RuSi2 [Fm-3m, No. 225] by GGA-PBEsol => volume 14.9 Å³ per atom
CuZnSTe [R3m] by GGA-PBEsol => volume 21.5 Å³ per atom
BaAg4PSb [R3m, No. 160] by PET-MAD-S 1.6 (machine-learned potential) => volume 23.1 Å³ per atom
ScGaO3 [P63/mmc, No. 194] by MACE-MPA-0 (machine-learned potential) => volume 11.4 Å³ per atom